Ru(0001) with 0.25 ML of O in hcp hollows, (2×2), band of the antisymmetric In-C stretch of CH3 bonded to In (one mode per cell) at the reacting site after the step InMe3 → InMe2* + Me*, simulation cell of 1.0 nm² by DFT (PBEsol) (remark: such values missed their lab check in r2SCAN+rVV10; another conformer than in r2SCAN+rVV10; the product may have lower forms) → harmonic vibrational wavenumber ν̃ 543 cm^-1
hydroxylated α-Al2O3(0001) (15.3 bridging OH/nm²), C atom (in C3H8AlO2; bonded to 3 H and C; one of 2 alike) of the adsorbed product of the step O-AlMe(OiPr)* + H2O → O-Al(OH)(OiPr)* + CH4 (earlier: AlMe2(OiPr) monomer binds at O-H and loses Me as CH4), surface concentration Γ = 0.73 nm⁻² by r2SCAN on r2SCAN+rVV10 geometries (remark: the product may have lower forms) → Bader effective charge of carbon in the ground state -0.01 e, core-hole-induced increase in the adsorbate's Bader electron count (overestimates CT) 0.09, max–min spread in initial-state C 1s chemical shifts among like atoms 0.19 eV
the reaction Ni(tmeda)Cl2* + AlI3* → Ni(tmeda)Cl* + AlClI3* on Al-terminated NiAl(100), tmeda: tetramethylethylenediamine by harmonic transition-state theory on rev-vdW-DF2 (remark: this method missed its lab check on barriers; an adsorbate has partly split; the barrier may be far too high, as the path may not begin at the reactant's lowest pose; only an estimate, as no saddle converged; further bonds break past the saddle) → log10(k_rev/s⁻¹) at 300 °C, per site at unit coverages 5.8
Si vacancy near the interface of HfO2/SiO2 on Si0.75Ge0.25(001) pseudomorphically strained to Si, Si0.75Ge0.25 side of interface 4, 1.6 Å in, lower Si0.75Ge0.25 (001) face against SiO2, 4 Si first neighbours by TASK (remark: one site in one model; shallow levels aren't counted; includes a wider rearrangement of the stack) → stable charge state at the VBM of Si0.75Ge0.25 0.00 e, equilibrium charge state with EF at the conduction band edge of Si0.75Ge0.25 -1 e
HF(ads) on HfSi(210) (Si-term., b < c < a) by rev-vdW-DF2 (remark: this method missed its lab check) → E_ads (negative if bound) -0.64 eV
Ga3AlP4 (P-43m), Ru on Al's site, an ordered alloy by DD-RSH-CAM (remark: less sure for a partly filled d or f shell) → (0/+) level relative to the valence band maximum 1.09 eV, (0/+) level's depth below the conduction band minimum 1.29 eV, (−/0) level relative to the valence band maximum 1.45 eV, (−/0) level's depth below the conduction band minimum 0.93 eV, (2−/−) level relative to the valence band maximum 1.99 eV, (2−/−) level's depth below the conduction band minimum 0.38 eV
monoclinic HfO2 (P21/c), F(i), q = -1, defect density 1×10²⁰ cm⁻³, without phonon-carrier scattering, orientational average by PBEsol (partly with r2SCAN force constants) + T-matrix and Boltzmann transport (remark: the same calculation in r2SCAN missed its lab check on dopants that give free carriers; the defect's scattering is probably a little low; the host's anharmonic force constants fit less well than usual) → reduction in lattice thermal conductivity at 300 K 19 %, defect contribution to the thermal resistivity at 300 K 18 m K/kW
the transition state in the aqueous oxidation of the Ge-Ge bond of GeH(GeH3)2-GeH3 (a cluster model of germanium) by H2SO5, 3 further explicit waters, etchant at 1 mol/L, its parts already together, one-step oxidation; at this point: 2 Ge-O bonds form, Ge-Ge breaks and O-O breaks by B3LYP-D4/C-PCM → distance between the central Ge and the leaving Ge 2.574 Å, magnitude of the imaginary frequency ν‡ 497 cm^-1, internuclear distance of the nascent Ge–O bond 2.486 Å, angle of the bond being formed to the leaving-group bond 60 deg
cubic NbC (Fm-3m), vacancy-mediated migration of Pd, on the Nb sublattice, in a pair with one Nb vacancy by r2SCAN meta-GGA (remark: not checked against measurements; activation energies built on it missed their lab check) → migration energy for three-dimensional diffusion 4.03 eV, maximum saddle-point energy of the dopant-moving jumps, with the lowest dopant–vacancy pair as zero 4.03 eV
NHNH(ads) on Ir(100) by optB88-vdW//rev-vdW-DF2 (remark: the same calculation in rev-vdW-DF2 missed its lab check) → E_ads (negative if bound) -3.16 eV, formation energy relative to NH3(g) and H2(g) 0.02 eV
protonolysis reaction RuF5(g) + HBr(g) → RuBrF4(g) + HF(g) by ωB97M-V//ωB97X-D3(BJ) (remark: this method missed its lab check on activation energies) → ΔH‡ for the quartet channel at T = 298 K referenced to the isolated reactants -55.9 kJ mol⁻¹
non-crystalline In-Ga oxide of metal composition In:Ga = 1:1, O atom (bonded to 2 In and 1 Ga; 2.53 Å from the defect) at interstitial H (charge +1; as a hydroxyl; nearest metals In at 2.5 Å, Ga at 2.7 Å, In at 2.7 Å, In at 2.8 Å and Ga at 2.9 Å) by r2SCAN meta-GGA (remark: such values missed their lab check; a learned potential made the glass) → nuclear quadrupole coupling constant C_Q of ¹⁷O 5.54 MHz, asymmetry ηQ of the quadrupole coupling tensor 0.45
surface dissociation step SiFI3* + * → SiI3* + F* on Co/Si-terminated CoSi2(110) by harmonic transition-state theory on optB88-vdW//rev-vdW-DF2 (remark: the same calculation in rev-vdW-DF2 missed its lab check on barriers; the path may rise further; only an estimate, as no saddle converged; further bonds break past the saddle) → log10 k_fwd (s⁻¹) at 200 °C 12.1, log10 k_fwd (s⁻¹) at 300 °C 12.1, log10 k_fwd (s⁻¹) at 400 °C 12.1, log10(k_rev/s⁻¹) at 300 °C, per site at unit coverages 4.3, log10 of the reactive uptake coefficient per gas-surface collision at T = 300 °C 0.0
Hf(NH)Cl2(ad) → Hf(HCl)NCl(ad) on HfN(100) (Hf/N-terminated) by optB88-vdW//rev-vdW-DF2 (remark: this method puts whole depositions too far uphill) → reaction energy with each species adsorbed separately 2.91 eV
bare W(110), band of the symmetric C-H stretch of CH3 bonded to Si (one mode per cell) at the reacting site after the step SiMe3(NMe2) → SiMe3* + NMe2*, 1.1 nm² cell by rev-vdW-DF2 (remark: such values missed their lab check in r2SCAN+rVV10; the product may have lower forms) → harmonic vibrational wavenumber ν̃ 2908 cm^-1
a-Ta2O5, reaction Ta-O + CH3OH → Ta-OCH3 + H-O of one molecule with one Ta-O bond, at a typical Ta–O–Ta linkage of 145°, breaking bond 1.84 Å, target Ta bonded to 6 O, leaving O to 2 Ta by rev-vdW-DF2 on r2SCAN+rVV10 geometries (remark: barely checked against measurements; a learned potential made the glass; other bonds change too; probably about 0.2 eV too low, to judge by coupled cluster on molecules; the search is unsure in glasses with a metal; the attacked bond doesn't fully break; includes a lasting rearrangement of the glass; a higher saddle may lie on the way; the search may have missed a lower form) → E(TS) − E(free molecule) − E(empty glass) 1.94 eV